Simulation summary

| formula | symmetry | functional | calculated least direct gap's slope with the logarithm of the volume [eV] |
|---|---|---|---|
| monoclinic CdHgO2 | C2/m | r²SCAN | -2.18 |